Ca2Ga2O5 in Pbca / r2SCAN meta-GGA / formation energy -2.64 eV per atom
Hf3CuN in Cmcm, no. 63 / r2SCAN meta-GGA / formation energy -0.95 eV per atom
Sc5Re2C7 in Cmmm, no. 65 / r2SCAN meta-GGA / formation energy -0.61 eV per atom
Fe5GeB2 in I4/mcm / r2SCAN+rVV10 / formation energy -0.18 eV per atom
Pr3Ni4Si4 in Immm, no. 71 / revTPSS / formation energy -0.76 eV per atom
AuPb in P6_3/mmc, no. 194 / r2SCAN meta-GGA / formation energy -0.11 eV per atom
Sr5Nb2O10 in Cmc2_1, no. 36 / r2SCANh / formation energy -3.11 eV per atom
Hf2RhAu3 in P4mm, no. 99 / r2SCAN meta-GGA / formation energy -0.71 eV per atom
LiScSi2O6 clinopyroxene in C2/c, no. 15 / HSE06 hybrid DFT / formation energy -3.06 eV per atom
pseudobrookite Ga2TiO5 / r2SCAN+rVV10 / formation energy -2.56 eV per atom
Cu2BeSiTe4 in I-42m, no. 121 / HSE06+D3 / formation energy -0.18 eV per atom
Sr2In2S5 in P-3m1 / rev-vdW-DF2 / formation energy -1.30 eV per atom
Cu2GeTe2Se in Cmc21 / r2SCAN meta-GGA / formation energy -0.15 eV per atom
LiCrGe2O6 in C2/c / r2SCAN+U / formation energy -2.10 eV per atom
In2TiF6 in P-3m1, no. 164 / HSE06+D3 / formation energy -2.76 eV per atom
Pt7Au2 in P-3m1, no spin / r2SCAN+rVV10 / formation energy 0.02 eV per atom
Ba4AlSi3 in Pmm2, no. 25 / r2SCAN meta-GGA / formation energy -0.46 eV per atom
lead nickel vanadate in I4_1cd, no. 110 / r2SCAN+U / formation energy -1.95 eV per atom
MnGa2S4 in I-4 / r2SCAN meta-GGA / formation energy -0.92 eV per atom
half-Heusler ScNiBi in F-43m, no. 216 / r2SCAN+rVV10 / formation energy -0.71 eV per atom
BiZn2VO6 in P-1, no. 2 / r2SCAN+rVV10 / formation energy -1.96 eV per atom
ThHfN2 in R-3m / r2SCAN meta-GGA / formation energy -1.80 eV per atom
BaHg2Tl in Fm-3m, no. 225, spin-unpolarized / r2SCAN meta-GGA / formation energy -0.46 eV per atom
YCuIn2 in I4/mmm, no. 139 / DFT (PBEsol) / formation energy -0.42 eV per atom